{"formula": "NaScTe₂", "sg": "No. 194", "xc": "PET-OMAD-S (machine-learned potential)", "Hill-averaged shear modulus G_H [GPa]": 16.76, "isotropic Young's modulus in the Voigt–Reuss–Hill (VRH) scheme [GPa]": 43.33, "single-crystal elastic constant C11 [GPa]": 67.14, "single-crystal elastic constant C12 [GPa]": 20.28, "single-crystal elastic constant C13 [GPa]": 21.37, "single-crystal elastic constant C33 [GPa]": 54.74}
{"formula": "Ag3Ni3Al", "sg": "R3m", "xc": "DFT (PBEsol)", "density ρ [g/cm3]": 9.178, "⟨d_NN⟩ [Å]": 2.563, "lattice constant a [Å]": 2.729, "lattice constant c [Å]": 44.32, "Ni-site bond length averaged over the 12 nearest neighbours [Å]": 2.661}